Computed values

Q: What does DFT-PBE give for a (0001) film of La3Y (about 9 Å thick, with Ca for the outermost La)?
A: The vacuum work function is 2.98 eV.

Q: What does PET-OMat-S (machine-learned potential) give for the (010) surface of Ta2WMoSi8 (Cmm2) (4.0 Å film)?
A: The surface formation energy is 2.08 J/m2.

Task: estimate the Stillinger-Weber (force field) result for ZnCdTe2 (P-4m2).
Answer: V/N 31.1 Å³/atom

Task: estimate the EAM (force field) result for monoclinic Fe3Ni2 intermetallic (C2/m, monoclinic).
Answer: V/N 11.6 Å³/atom

Task: estimate the PBEsol+D3 result for MgIn2Se4 (R-3m) (remark: doubtful: the gap is so narrow that the bands may be inverted).
Answer: hole effective mass (harmonic mean over directions) 1.395 m₀

Q: What does DFT-PBEsol give for a (11-20)-oriented surface of rhombohedral ordered Sn0.8Ge0.2Se0.2Te0.8 (R3m, rhombohedral) (4.3 Å thin film)?
A: The EA is 3.87 eV.

Q: What does DFT-PBE give for O on the N site (ON) (site 4 of 4) in rhombohedral AlBN2 (R3m, rhombohedral) (1/16 substitution)?
A: The lattice parameter a is 3.006 angstrom, the c-axis length is 27.20 angstrom, the mean distance between the dopant and its 4 nearest neighbours is 2.076 angstrom and the ΔV_atom/V_atom is 7.692 %.

Q: What does DFT-HSE06 give for a (001)-oriented surface of tetragonal lithium scandium oxide LiScO2 (P4_12_12, tetragonal) (8.2 Å thin film)?
A: The EA is 1.37 eV.